We ran r2SCAN meta-GGA on MgPtZn2 (Pnma) and found that its (ρλ)_max (worst transport axis) is 15.3 ×10⁻¹⁶ Ω m². When C₁₁H₁₃FN₂O₅ (P1̄, No. 2) is calculated with r²SCAN+rVV10, the G is 9.0 GPa, the E-modulus is 23.3 GPa, the Poisson's ratio σ is 0.30, the volumetric mass density is 1.65 g/cm^3, the bulk modulus is 14.9 GPa and the universal anisotropy index A^U is 7.1. We ran r²SCAN+rVV10 on KLiPuBr₅ (C2/c, No. 15) and found that its saturation magnetic polarisation Js is 0.22 T. When Ni₅AlSb (P4/mmm, No. 123) is calculated with r2SCAN meta-GGA, the electron occupation of the 5p subshell per antimony atom is 3.6 and the EF-referenced center of mass of the occupied Sb 5p partial DOS is -4.23 eV.